Compound; System; Theory; Remark; Result
an isolated pair of neutral K and Ta atoms; lowest electronic state found, head-on collision, by centre-of-mass energy; scalar-relativistic Hartree-Fock; not checked against measurements; "closest-approach distance at 300 eV 0.844 Å; closest-approach distance at 1000 eV 0.603 Å; closest-approach distance at 3000 eV 0.4281 Å"
Cs–Au pair (neutral atoms, isolated); head-on approach along the lowest potential curve found, at the stated c.m. energy; scalar-relativistic MP2; "not checked against measurements; less sure, as one determinant describes the pair poorly"; closest-approach distance at 1000 eV 0.781 Å
an isolated pair of neutral Hf and Ir atoms; lowest electronic state found, head-on collision, by centre-of-mass energy; scalar-relativistic LDA; "not checked against measurements; lacks spin-orbit coupling, which matters here"; "closest-approach distance at 1 eV 1.638 Å; closest-approach distance at 3 eV 1.607 Å; closest-approach distance at 10 eV 1.525 Å; closest-approach distance at 30 eV 1.390 Å; closest-approach distance at 100 eV 1.186 Å"
Zr–Hg pair (neutral atoms, isolated); head-on approach along the lowest potential curve found, at the stated c.m. energy; scalar-relativistic PBE0; not checked against measurements; "closest-approach distance at 1 eV 2.287 Å; closest-approach distance at 3 eV 2.094 Å; closest-approach distance at 10 eV 1.815 Å; closest-approach distance at 30 eV 1.530 Å; closest-approach distance at 100 eV 1.226 Å; closest-approach distance at 300 eV 0.976 Å"
He–F pair (neutral atoms, isolated); head-on approach along the lowest potential curve found, at the stated c.m. energy; scalar-relativistic PBE0; not checked against measurements; "closest-approach distance at 1000 eV 0.1308 Å; closest-approach distance at 3000 eV 0.0605 Å"
B–Pb pair (neutral atoms, isolated); head-on approach along the lowest potential curve found, at the stated c.m. energy; scalar-relativistic LDA; not checked against measurements; "closest-approach distance at 300 eV 0.651 Å; closest-approach distance at 1000 eV 0.4377 Å; closest-approach distance at 3000 eV 0.2856 Å"
Ti–Sb pair (neutral atoms, isolated); head-on approach along the lowest potential curve found, at the stated c.m. energy; scalar-relativistic ωB97M-V; not checked against measurements; "closest-approach distance at 1 eV 2.017 Å; closest-approach distance at 3 eV 1.897 Å; closest-approach distance at 10 eV 1.684 Å; closest-approach distance at 30 eV 1.428 Å; closest-approach distance at 100 eV 1.131 Å; closest-approach distance at 300 eV 0.855 Å"
Li–Hg pair (neutral atoms, isolated); head-on approach along the lowest potential curve found, at the stated c.m. energy; scalar-relativistic r²SCAN; not checked against measurements; "closest-approach distance at 1000 eV 0.3615 Å; closest-approach distance at 3000 eV 0.2255 Å"
Na–Bi pair (neutral atoms, isolated); head-on approach along the lowest potential curve found, at the stated c.m. energy; scalar-relativistic CCSD(T); not checked against measurements; "closest-approach distance at 1000 eV 0.557 Å; closest-approach distance at 3000 eV 0.383 Å"
an isolated pair of neutral Nb and Tl atoms; lowest electronic state found, head-on collision, by centre-of-mass energy; scalar-relativistic LDA; "not checked against measurements; lacks spin-orbit coupling, which matters here"; "closest-approach distance at 1 eV 2.094 Å; closest-approach distance at 3 eV 1.992 Å; closest-approach distance at 10 eV 1.781 Å; closest-approach distance at 30 eV 1.533 Å; closest-approach distance at 100 eV 1.239 Å"
an isolated pair of neutral Zn and Br atoms; lowest electronic state found, head-on collision, by centre-of-mass energy; scalar-relativistic CCSD(T); not checked against measurements; "closest-approach distance at 1 eV 1.792 Å; closest-approach distance at 3 eV 1.691 Å; closest-approach distance at 10 eV 1.507 Å; closest-approach distance at 30 eV 1.284 Å; closest-approach distance at 100 eV 1.019 Å; closest-approach distance at 300 eV 0.804 Å"
B–Br pair (neutral atoms, isolated); head-on approach along the lowest potential curve found, at the stated c.m. energy; scalar-relativistic ωB97M-V; not checked against measurements; "closest-approach distance at 1 eV 1.376 Å; closest-approach distance at 3 eV 1.324 Å; closest-approach distance at 10 eV 1.205 Å; closest-approach distance at 30 eV 1.030 Å; closest-approach distance at 100 eV 0.781 Å; closest-approach distance at 300 eV 0.552 Å"
Ca–Tl pair (neutral atoms, isolated); head-on approach along the lowest potential curve found, at the stated c.m. energy; scalar-relativistic CCSD(T); not checked against measurements; "closest-approach distance at 300 eV 0.886 Å; closest-approach distance at 1000 eV 0.643 Å; closest-approach distance at 3000 eV 0.4523 Å"
an isolated pair of neutral H and Al atoms; lowest electronic state found, head-on collision, by centre-of-mass energy; scalar-relativistic MP2; not checked against measurements; closest-approach distance at 1000 eV 0.1048 Å
He–Pd pair (neutral atoms, isolated); head-on approach along the lowest potential curve found, at the stated c.m. energy; scalar-relativistic CCSD(T); not checked against measurements; "closest-approach distance at 1 eV 1.472 Å; closest-approach distance at 3 eV 1.287 Å; closest-approach distance at 10 eV 1.067 Å; closest-approach distance at 30 eV 0.852 Å; closest-approach distance at 100 eV 0.621 Å; closest-approach distance at 300 eV 0.4404 Å"
an isolated pair of neutral Mg and Rh atoms; lowest electronic state found, head-on collision, by centre-of-mass energy; scalar-relativistic ωB97M-V; not checked against measurements; "closest-approach distance at 1 eV 1.809 Å; closest-approach distance at 3 eV 1.691 Å; closest-approach distance at 10 eV 1.481 Å; closest-approach distance at 30 eV 1.240 Å; closest-approach distance at 100 eV 0.977 Å; closest-approach distance at 300 eV 0.735 Å"